At the DFT (PBEsol) level, Al2 Gd1 In1 in P4/mmm, tetragonal shows a density of states N(E) averaged over approximately E_F ± 0.4 eV of 0.458 states/eV per atom, a spin polarisation of the electronic states near the Fermi level of -28.22 %, a G_VRH of 53.05 GPa, a Young's modulus (Voigt–Reuss–Hill average) of 127.8 GPa, a second-order elastic constant C11 of 142.4 GPa and a second-order elastic constant C12 of 41.05 GPa.
Measurements on CdTe (cubic, F-43m) find a Debye temperature of 160 K. Measurements on CdTe (zincblende, F-43m) find a Poisson's ratio of 0.41, a longitudinal speed of sound of 3.4 km/s (300 K) and a transverse speed of sound of 1.7 km/s (300 K). At the Stillinger-Weber (force field) level, wurtzite cadmium telluride in P63mc, hexagonal shows a second-order elastic constant C44 of 18.21 GPa, a VRH Poisson's ratio of 0.298, a longitudinal acoustic velocity (polycrystalline average) of 3.436 km/s, a shear sound speed (polycrystalline) of 1.844 km/s and a Debye temperature (elastic) of 189.3 K.
According to SevenNet-l3i5 (machine-learned potential), MoWB2O8 in P-4 (1 + 1 superlattice) has an incompressibility of 17 GPa.
According to r2SCAN meta-GGA, TaNbWAl in P4mm (1 + 1 superlattice) has a mass per unit volume of 11.94 g/cm3, a nearest-neighbor distance averaged over all atoms of 2.795 Å, a lattice parameter a of 3.335 Å, a lattice constant c of 6.058 Å, a mean Ta–neighbor distance (14 nearest neighbors) of 2.987 Å and a mean Nb–neighbor distance (14 nearest neighbors) of 2.988 Å.
At the DFT (PBEsol) level, C15 LaOs2 in Fd-3m, cubic shows a density of states N(E) averaged over approximately E_F ± 0.4 eV of 1.220 states/eV per atom, a second-order elastic constant C11 of 190.7 GPa, a second-order elastic constant C12 of 203.3 GPa and a second-order elastic constant C44 of 11.50 GPa.
According to PET-OMat-S (machine-learned potential), Cu4NiAg in Amm2 has a Debye temperature (elastic) of 322.1 K.
According to r2SCAN meta-GGA, A15 Mo3Pt has a density of states N(E) averaged over approximately E_F ± 0.4 eV of 0.929 states/eV per atom.
According to DFT (PBEsol), Sr2AgHgBi2 in P3m1 (2 + 2 superlattice) has an incompressibility of 36 GPa.
At the r2SCAN+D4 level, a sheet of Sb2SSe2 shows a formation energy per atom of -0.25 eV/atom.
According to DFT (PBEsol), Y4CdAuZn2 in P2/m (2 + 2 superlattice) has an atomic volume of 22.7 Å³ per atom.
At the r2SCAN meta-GGA level, Nb2 Pd3 Pt3 in Pmmn, orthorhombic (2:2 superlattice) shows an atomic volume of 15.5 Å³ per atom.
According to BLYP, BaZn2Bi2 in I4/mmm has a calculated energy band gap of 0.00 eV.